Computed values

a single Zn adatom on α-quartz SiO2(0001) with 9.7 geminal silanols per nm² | rev-vdW-DF2 (remark: the same calculation in r2SCAN+rVV10 missed its lab check on metal adatoms; the adatom is only metastable, as it can react with the surface) | Eb of the adatom relative to the free atom (negative = bound): -0.110 eV
gaseous RhClF2 | ωB97M-V//ωB97X-D3(BJ) | multiplicity of the electronic ground state: 3
reaction Cu(dmap)2(g) + 2 Al(C2H5)3(g) → Cu(s) + 2 Al(C2H5)2(dmap)(g) + 2 C2H4(g) + H2(g), dmap: 1-dimethylamino-2-propoxide | ωB97M-V with measured sublimation enthalpies (remark: this method missed its lab check) | enthalpy change of the reaction at 298 K: -3.24 eV
diamond-cubic Ge [Fd-3m, cubic], substitutional arsenic paired with substitutional carbon (As_{Ge}–C_{Ge}), M_tot = 0 μ_B at q = +1, M_tot = 1 μ_B at q = 0 | HSE06 (remark: the pair isn't bound at some charges) | trap level Et − Ev (1+/0): 0.41 eV | trap depth Ec − Et (1+/0): 0.38 eV
cubic Y2O3, aluminum-for-yttrium substitution paired with a fluorine-for-oxygen substitution (Al_{Y}–F_{O}), charge 0, C1 symmetry, local vibrational mode: the highest of 2, mainly a stretch of O-Al | PBEsol at r²SCAN's lattice (remark: its lab check passed, but had no case like this; may lie within the host's longitudinal optical band) | ν_harm: 621 cm⁻¹
amorphous indium gallium zinc oxide with an atomic ratio of In:Ga:Zn = 2:3:1, O atom (of those within 4 Å) whose 1s level changes most at an O vacancy (charge +2) | r²SCAN with a full core hole (remark: such values missed their lab check; a learned potential made the glass; some sites include a lasting rearrangement of the glass) | change in centroid energy of an atom's O K-edge absorption on introducing the defect, average of 36 sites: -0.16 eV | change in centroid energy of an atom's O K-edge absorption on introducing the defect, lowest of 36 sites: -1.11 eV | shift in the center of gravity of the O K-edge absorption spectrum relative to the same atom in the defect-free structure, highest value among 36 sites: 0.30 eV | 1σ spread in the O K-edge centroid shift across 36 sites: 0.29 eV | mean O K-edge XAS centroid shift for the 8 sites bonded to 2 In and 1 Ga, relative to the same atom in the defect-free structure: -0.04 eV | per-atom defect-induced shift of the O K-edge centroid, averaged over the 5 O sites coordinated by 2 In, 1 Ga and 1 Zn: -0.44 eV
4H-SiC, fluorine-for-carbon substitution paired with a scandium-for-silicon substitution (F_{C}–Sc_{Si}), 4H polytype, charge +2, on the C site with 4 Si at 1.88 to 1.90 Å and the Si site with 4 C at 1.88 to 1.89 Å, atom: Sc with 3 C at 2.08 to 2.14 Å and 1 F at 2.09 Å, part of the defect | r²SCAN | QTAIM atomic charge of Sc in the ground state: 1.74 e
aqueous GeH2(SiH3)-SiH3 + HF reaction (Ge–Si cleavage, SiGe cluster model), explicit solvation by 6 extra waters, 1 molar etchant, direct channel, not via an adduct | ωB97M-V/C-PCM//B3LYP-D4 (remark: this method missed its lab check) | free energy of the pre-reaction complex with respect to the isolated reactants at 25 °C: 32.9 kJ mol⁻¹ | relative free energy of the TS (Ge-F formation, Ge-Si cleavage and H transfer, separated reactants = 0, 25 °C): 178.3 kJ mol⁻¹ | Gibbs free energy of the product complex relative to the separated reactants at 25 °C: 26.7 kJ mol⁻¹
amorphous ternary oxide containing indium and gallium in a mole ratio of 1 to 1, Ga atom (with a share of the trapped electrons; neighbours O at 1.86, 1.87 and 1.91 Å; nearest metal In at 2.60 Å; 4.75 Å from the defect) at interstitial H (charge -1; as a hydroxyl; nearest metals In at 2.4 Å, Ga at 2.6 Å, In at 2.8 Å, Ga at 3.1 Å and Ga at 3.3 Å) | r²SCAN (remark: such values missed their lab check; a learned potential made the glass; metals trap two of the electrons, and in HSE06 such forms are almost never as stable as charge +1) | C_Q(⁷¹Ga): -8.5 MHz | asymmetry parameter of the nuclear quadrupole interaction: 0.52
wurtzite AlN [P63mc, hexagonal], zinc-for-aluminum substitution (Zn_{Al}), charge 0, spin 1/2, about C3v symmetry, nucleus: Al with 4 N at 1.85 to 1.91 Å, 3.76 Å from the atom with the most spin, mean of 6 alike | DD-PBE0 on HSE06 geometries (remark: the isotropic part lacks core polarization) | a_iso(²⁷Al): -2.13 MHz | ²⁷Al dipolar hyperfine coupling b (A∥ = a_iso + 2b): 0.28 MHz
the gas-phase dissociation Fe(acac)3⁻ → Fe(acac)2 + acac⁻, acac: acetylacetonato | ωB97M-V//ωB97X-D3(BJ) (remark: not checked against measurements) | E_diss at 0 K: 1.34 eV
amorphous Ga2O3 (a-Ga2O3), O atom (bonded to 3 Ga; 3.20 Å from the defect) at an O vacancy holding two H (charge 0; as two H on metals; the missing O was bonded to 3 Ga; nearest metals Ga at 1.7 Å, Ga at 2.1 Å, Ga at 2.9 Å, Ga at 3.2 Å and Ga at 3.5 Å) | r²SCAN (remark: such values missed their lab check; a learned potential made the glass) | C_Q (e²qQ/h) of ¹⁷O: 5.77 MHz | asymmetry parameter of the nuclear quadrupole interaction: 0.17